First-principles data

[HSE06 (partly with r²SCAN force constants) + T-matrix and Boltzmann transport] 3C-SiC (F-43m), Ga on C's site, charge +2, 3 unpaired electrons, no free-carrier scattering (remark: the same calculation in r2SCAN missed its lab check on dopants that give free carriers; the defect's scattering is probably a little low; leaves out scattering by the defect's spin or reorientation; may not be converged in the phonon mesh; from a small supercell, whose images affect the defect strongly): κ_ph (T = 300 K, n_def = 1 × 10¹⁷ cm⁻³) = 536 W/mK, κ_L at room temperature with 1 × 10¹⁸ defects/cm³ = 509 W/mK, lattice thermal conductivity (LTC) with 1 × 10^19 defects/cm^3 at room temperature = 405 W/mK, lattice thermal conductivity at room temperature for a defect concentration of 1 × 10²⁰ cm⁻³ = 210 W/mK
[HSE06 (partly with r²SCAN force constants) + T-matrix and Boltzmann transport] wurtzite AlN (P63mc), B on N's site, charge -2, no free-carrier scattering, 1e20 defects/cm³, averaged over directions (remark: the same calculation in r2SCAN missed its lab check on dopants that give free carriers; the defect's scattering is probably a little low; the change in the bonds probably reaches beyond the atoms calculated): phonon thermal conductivity at room temperature with mean free paths limited to 20 nm by boundary scattering = 29.9 W/mK, phonon thermal conductivity at room temperature with mean free paths limited to 100 nm by boundary scattering = 66.1 W/mK, phonon thermal conductivity at room temperature with mean free paths limited to 1000 nm by boundary scattering = 118 W/mK
[PBEsol (partly with r²SCAN force constants) + T-matrix and Boltzmann transport] rhombohedral ZnInGaO4 (R3m), Ca_In center, modeled as ordered, q = -1 defects at 1E20/cm³, no phonon scattering by electrons or holes (remark: the same calculation in r2SCAN missed its lab check on dopants that give free carriers; the defect's scattering is probably a little low; the real, disordered material conducts heat much less well): lattice thermal conductivity perpendicular to the c axis at room temperature = 23.5 W/mK, c-axis lattice thermal conductivity κ_L at room temperature = 17.7 W/mK